rhombohedral As1 Ge1 Na1 (No. 160); r2SCAN+rVV10; net moment 0.00 μB per atom